Computed values

compound; space group; system; theory; remark; surface energy per unit area [J/m²]
PbIn16Se7S16; P1; (010) surface; r2SCAN meta-GGA; perhaps lowered by a distortion; 0.35
Ba4Pt2Bi; I-42d; (310)-oriented surface; r2SCAN+rVV10; perhaps lowered by a distortion; 0.56
Zn32S31; P-43m; (110)-oriented surface; r2SCAN meta-GGA; -; 0.51
Hg5In2S8; I-4m2; (001) surface; r2SCAN+rVV10; may be polar; 1.11
MgMo9Zn7Al18Ge; P1; (302)-oriented surface; r2SCAN meta-GGA; -; 1.75
Ag3AlSb2S6; R-3; (10-14)-oriented surface; r2SCAN+rVV10; -; 0.48
Mn2C; Pbcn; (221)-oriented surface; r2SCAN meta-GGA; -; 2.01
Zn4In; Cmcm; (111)-oriented surface; r2SCAN meta-GGA; -; 0.53
IrPd2BiSbTe; Pnma; (013)-oriented surface; DFT (PBEsol); -; 0.77
Na15CuMo8O32; R-3m; (21-31)-oriented surface; r2SCAN meta-GGA; may be polar; 0.64
Hf3Ta2Si3; P63/mcm; (10-12)-oriented surface; r2SCAN meta-GGA; -; 2.38
Mg13NbV6F40; Pmmm; (101)-oriented surface; r2SCAN+U; may be polar; 1.00
CaGaAlSiN4; P31; (10-11)-oriented surface; r2SCAN meta-GGA; may be polar; 2.23
Gd2YO3BrF2; P-3m1; (0001) surface; r2SCAN+rVV10; -; 0.15
TaNbO5; P-1; (01-1)-oriented surface; r2SCAN+rVV10; -; 1.36
cesium arsenide (Cs3As); P63cm; (21-30)-oriented surface; r2SCAN+rVV10; may be polar; 0.27
Y4Hf5N10; C2/m; (510)-oriented surface; r2SCAN meta-GGA; -; 1.32
L21 Fe2TiGe; -; (331)-oriented surface, without spin polarization; r2SCAN meta-GGA; -; 2.97
Li10Lu10O19; P21/m; (110) surface; r2SCAN meta-GGA; -; 1.41
Pt6ZnAl; P4/mmm; (113)-oriented surface; r2SCAN meta-GGA; -; 1.80
LiPdAl2; Fm-3m; (111)-oriented surface; r2SCAN meta-GGA; -; 1.25
RbPb26Se26F; Cm; (010) surface; r2SCAN meta-GGA; -; 0.34
titanium trisulfide (TiS3); P21/m; (10-3)-oriented surface; r2SCAN+rVV10; -; 0.33
Cu2CdSiS4; Pc; (010)-oriented surface; r2SCAN meta-GGA; -; 0.37